HSE gives V3Pd2 in I4/mmm a mean atomic volume of 14 Å3/atom.
GGA-PBEsol predicts that tetragonal Ti3Zn2In in P4/mmm has a mean atomic volume of 16 Å3/atom.
PET-MAD-S 1.6 (machine-learned potential) gives BaN6 in Fddd a mean atomic volume of 17 Å3/atom.
vdW-DF gives monoclinic GaAlNP in Cc a mean atomic volume of 16 Å3/atom.
HISS predicts that monoclinic Ca3In6BiSb2 in C2/m has a mean atomic volume of 28 Å3/atom.
GGA-PBEsol predicts that monoclinic PbTi2O5 in C2 has a mean atomic volume of 12 Å3/atom.
r2SCAN+rVV10 gives tetragonal MnCo2FeN in P4/mmm a mean atomic volume of 11 Å3/atom.
rev-vdW-DF2 gives rhombohedral ordered In0.75Ga0.25P0.5Sb0.5 in R3m a mean atomic volume of 30 Å3/atom.